Task: estimate the transition-state theory on optB88-vdW//r2SCAN+rVV10 result for tricarbonyl(1,3-cyclohexadiene)ruthenium adsorbed on a full inhibitor layer of 3-hexyne (bound by hexyne → C6H9* + ½ H2; 3.2 per nm²), less one molecule per cell, on bare Ru(0001) (1.57 nm² cell, gas at 10 Pa) (remark: not checked against measurements; it binds more strongly between the inhibitors; with estimated vibrations).
Answer: log10 θ_eq of the intact molecule at 250 °C, neglecting reactions -8.2

Task: estimate the transition-state theory on r2SCAN+rVV10 result for bis(ethylbenzene)molybdenum adsorbed on a full inhibitor layer of 3-hexyne (bound by hexyne → C6H9* + ½ H2; 3.4 per nm²) on clean W(110) surface (1.48 nm² surface unit cell, gas-phase pressure of 10 Pa) (remark: not checked against measurements; a structure isn't fully relaxed; with estimated vibrations).
Answer: log10 θ_eq of the intact molecule at 250 °C, neglecting reactions -7.2

Task: estimate the transition-state theory on r2SCAN+rVV10 result for bis(cyclopentadienyl)dihydridomolybdenum adsorbed on a full inhibitor layer of (dimethylamino)trimethylsilane (bound by SiMe3(NMe2) → SiC5H14N* + ½ H2; 2.0 per nm²), less one molecule per cell, on clean Mo(110) surface (1.54 nm² surface unit cell, gas-phase pressure of 10 Pa) (remark: not checked against measurements; with estimated vibrations).
Answer: log10 θ_eq of the intact molecule at 250 °C, neglecting reactions 0.0

Task: estimate the transition-state theory on HSE06-D3(BJ)//r2SCAN+rVV10 result for bis(cyclopentadienyl)dimethylhafnium adsorbed on a full inhibitor layer of bis(dimethylamino)dimethylsilane (bound by SiMe2(NMe2)2 + H* → SiC4H12N* + C2H7N; 2.1 per nm²) on amorphous SiO2 with 4.1 OH per nm² (1.45 nm² cell, gas at 10 Pa) (remark: not checked against measurements; one patch of a glass that a learned potential made; the slab has a lower form; with estimated vibrations).
Answer: log10 θ_eq of the intact molecule at 250 °C, neglecting reactions -5.9

Q: What does transition-state theory on ωB97M-V//r2SCAN+rVV10 give for H2 adsorbed on amorphous Ta2O5 with 4.7 OH per nm², carrying the product of O-H* + Ru(dmbd)(CO)3 → O-Ru(CO)3(dmbd·H)* (1.27 nm² surface unit cell, gas-phase pressure of 10 Pa) (remark: not checked against measurements; one patch of a glass that a learned potential made; the precursor's own reaction is doubtful; the slab has a lower form)?
A: The log10 θ_eq of the intact molecule at 250 °C, neglecting reactions is -7.0.

Task: estimate the transition-state theory on ωB97M-V//r2SCAN+rVV10 result for 1-octanethiol adsorbed on amorphous Si3N4, surface groups: 4.3 NH2/nm² + 4.3 NH/nm² (2.33 nm² surface unit cell, gas-phase pressure of 10 Pa) (remark: not checked against measurements; one patch of a glass that a learned potential made; the slab has a lower form).
Answer: log10 θ_eq of the intact molecule at 250 °C, neglecting reactions -5.5

Task: estimate the transition-state theory on rev-vdW-DF2//r2SCAN+rVV10 result for HfCl4 adsorbed on a full inhibitor layer of butanethiol (bound by BuSH → C4H9S* + ½ H2; 6.1 per nm²), less one molecule per cell, on clean Cu(111) surface (1.48 nm² surface unit cell, gas-phase pressure of 10 Pa) (remark: not checked against measurements; with estimated vibrations).
Answer: log10 θ_eq of the intact molecule at 250 °C, neglecting reactions -9.1

Q: What does transition-state theory on optB88-vdW//r2SCAN+rVV10 give for CF3C2H4SH adsorbed on amorphous Al2O3 with 7.2 OH per nm² (1.11 nm² cell, gas at 10 Pa) (remark: not checked against measurements; one patch of a glass that a learned potential made; the slab has a lower form)?
A: The log10 θ_eq of the intact molecule at 250 °C, neglecting reactions is -4.7.